Computed values

Compound; Space group; System; Method; Result
triclinic LiTl2GdCl6; No. 2; Gd-155 Mossbauer data; r²SCAN+rVV10; "Gd isomer shift relative to the SmPd3 source 0.51 mm/s; signed quadrupole coupling constant (QCC) of Gd 0.73 mm/s; V_zz at the Gd nucleus 1.66 ×10²¹ V/m²; Gd-site field-gradient asymmetry parameter 0.11"
orthorhombic C12H12GdNaO12; No. 20; Gd-155 Mossbauer data; r²SCAN+rVV10; "Gd isomer shift relative to the SmPd3 source 0.56 mm/s; signed quadrupole coupling constant (QCC) of Gd -3.23 mm/s; V_zz at the Gd nucleus -7.33 ×10²¹ V/m²; Gd-site field-gradient asymmetry parameter 0.85"
rhombohedral La3GdZr4O14; No. 166; Gd-155 Mossbauer data; r²SCAN; "Gd isomer shift relative to the SmPd3 source 0.64 mm/s; signed quadrupole coupling constant (QCC) of Gd -12.46 mm/s; V_zz at the Gd nucleus -28.3 ×10²¹ V/m²; Gd-site field-gradient asymmetry parameter 0.00"
orthorhombic FrGdGeS4; No. 19; Gd-155 Mossbauer data; r²SCAN+rVV10; "Gd isomer shift relative to the SmPd3 source 0.56 mm/s; signed quadrupole coupling constant (QCC) of Gd -3.37 mm/s; V_zz at the Gd nucleus -7.66 ×10²¹ V/m²; Gd-site field-gradient asymmetry parameter 0.62"
tetragonal GdNi2As2; No. 139; Gd-155 Mossbauer data; r²SCAN; "Gd isomer shift relative to the SmPd3 source 0.68 mm/s; signed quadrupole coupling constant (QCC) of Gd -1.17 mm/s; V_zz at the Gd nucleus -2.65 ×10²¹ V/m²; Gd-site field-gradient asymmetry parameter 0.01"
Pu2C3-type gadolinium sesquicarbide; -; Gd-155 Mossbauer data; r²SCAN; "Gd isomer shift relative to the SmPd3 source 0.55 mm/s; signed quadrupole coupling constant (QCC) of Gd -5.21 mm/s; V_zz at the Gd nucleus -11.8 ×10²¹ V/m²; Gd-site field-gradient asymmetry parameter 0.00"
cubic Gd2AgHg; No. 225; Gd-155 Mossbauer data; r²SCAN; "Gd isomer shift relative to the SmPd3 source 0.26 mm/s; signed quadrupole coupling constant (QCC) of Gd 0.14 mm/s"
hexagonal Gd3Mg3AuTl2; No. 189; Gd-155 Mossbauer data; r²SCAN; "Gd isomer shift relative to the SmPd3 source 0.42 mm/s; signed quadrupole coupling constant (QCC) of Gd -3.20 mm/s; V_zz at the Gd nucleus -7.27 ×10²¹ V/m²"
Ba2GdRuO6; Fm-3m; 155Gd Mössbauer spectrum; r²SCAN; "Gd isomer shift relative to the SmPd3 source 0.46 mm/s; signed quadrupole coupling constant (QCC) of Gd -0.14 mm/s; V_zz at the Gd nucleus -0.31 ×10²¹ V/m²; Gd-site field-gradient asymmetry parameter 0.05"
Ba3GdTiS6; R-3c; 155Gd Mössbauer spectrum; r²SCAN+rVV10; "Gd isomer shift relative to the SmPd3 source 0.51 mm/s; signed quadrupole coupling constant (QCC) of Gd -9.34 mm/s; V_zz at the Gd nucleus -21.2 ×10²¹ V/m²; Gd-site field-gradient asymmetry parameter 0.00"
Rb2AgGdCl6; Fm-3m; 155Gd Mössbauer spectrum; r²SCAN+rVV10; "Gd isomer shift relative to the SmPd3 source 0.50 mm/s; signed quadrupole coupling constant (QCC) of Gd 0.00 mm/s"
tetragonal GdCuOS; No. 129; Gd-155 Mossbauer data; r²SCAN; "Gd isomer shift relative to the SmPd3 source 0.51 mm/s; signed quadrupole coupling constant (QCC) of Gd 5.24 mm/s; V_zz at the Gd nucleus 11.9 ×10²¹ V/m²; Gd-site field-gradient asymmetry parameter 0.00"
rhombohedral NaGdSe2; No. 166; Gd-155 Mossbauer data; r²SCAN+rVV10; "Gd isomer shift relative to the SmPd3 source 0.51 mm/s; signed quadrupole coupling constant (QCC) of Gd 0.86 mm/s; V_zz at the Gd nucleus 1.95 ×10²¹ V/m²; Gd-site field-gradient asymmetry parameter 0.03"
TlGdSiS4; P21; 155Gd Mössbauer spectrum; r²SCAN+rVV10; "Gd isomer shift relative to the SmPd3 source 0.56 mm/s; signed quadrupole coupling constant (QCC) of Gd 3.21 mm/s; V_zz at the Gd nucleus 7.30 ×10²¹ V/m²; Gd-site field-gradient asymmetry parameter 0.97"
anti-Th3P4-type Gd4Sb3; -; Gd-155 Mossbauer data; r²SCAN+rVV10; "Gd isomer shift relative to the SmPd3 source 0.53 mm/s; signed quadrupole coupling constant (QCC) of Gd -0.07 mm/s; V_zz at the Gd nucleus -0.166 ×10²¹ V/m²; Gd-site field-gradient asymmetry parameter 0.00"
orthorhombic GdNi; No. 63; Gd-155 Mossbauer data; r²SCAN; "Gd isomer shift relative to the SmPd3 source 0.06 mm/s; signed quadrupole coupling constant (QCC) of Gd 1.36 mm/s; V_zz at the Gd nucleus 3.08 ×10²¹ V/m²; Gd-site field-gradient asymmetry parameter 0.76"
monoclinic NaGdSiS4; No. 4; Gd-155 Mossbauer data; r²SCAN; "Gd isomer shift relative to the SmPd3 source 0.56 mm/s; signed quadrupole coupling constant (QCC) of Gd -3.45 mm/s; V_zz at the Gd nucleus -7.84 ×10²¹ V/m²; Gd-site field-gradient asymmetry parameter 0.71"
trigonal Cs3GdSb2O6; No. 164; Gd-155 Mossbauer data; r²SCAN; "Gd isomer shift relative to the SmPd3 source 0.57 mm/s; signed quadrupole coupling constant (QCC) of Gd 1.07 mm/s; V_zz at the Gd nucleus 2.44 ×10²¹ V/m²; Gd-site field-gradient asymmetry parameter 0.00"
orthorhombic GdScS2I2; No. 25; Gd-155 Mossbauer data; r²SCAN+rVV10; "Gd isomer shift relative to the SmPd3 source 0.49 mm/s; signed quadrupole coupling constant (QCC) of Gd -1.21 mm/s; V_zz at the Gd nucleus -2.75 ×10²¹ V/m²; Gd-site field-gradient asymmetry parameter 0.10"
tetragonal Ba2GdO3Br; No. 129; Gd-155 Mossbauer data; r²SCAN; "Gd isomer shift relative to the SmPd3 source 0.39 mm/s; signed quadrupole coupling constant (QCC) of Gd 10.56 mm/s; V_zz at the Gd nucleus 24.0 ×10²¹ V/m²; Gd-site field-gradient asymmetry parameter 0.00"
tetragonal RaGd2PdO5; No. 127; Gd-155 Mossbauer data; r²SCAN; "Gd isomer shift relative to the SmPd3 source 0.55 mm/s; signed quadrupole coupling constant (QCC) of Gd 4.93 mm/s; V_zz at the Gd nucleus 11.2 ×10²¹ V/m²; Gd-site field-gradient asymmetry parameter 0.07"
tetragonal GdBiO2Br2; No. 99; Gd-155 Mossbauer data; r²SCAN+rVV10; "Gd isomer shift relative to the SmPd3 source 0.52 mm/s; signed quadrupole coupling constant (QCC) of Gd 5.67 mm/s; V_zz at the Gd nucleus 12.9 ×10²¹ V/m²; Gd-site field-gradient asymmetry parameter 0.00"
monoclinic GdInI6; No. 5; Gd-155 Mossbauer data; r²SCAN+rVV10; "Gd isomer shift relative to the SmPd3 source 0.51 mm/s; signed quadrupole coupling constant (QCC) of Gd 0.38 mm/s; V_zz at the Gd nucleus 0.87 ×10²¹ V/m²; Gd-site field-gradient asymmetry parameter 0.48"
monoclinic Rb3GdF6; No. 5; Gd-155 Mossbauer data; r²SCAN; "Gd isomer shift relative to the SmPd3 source 0.55 mm/s; signed quadrupole coupling constant (QCC) of Gd -1.67 mm/s; V_zz at the Gd nucleus -3.80 ×10²¹ V/m²; Gd-site field-gradient asymmetry parameter 0.30"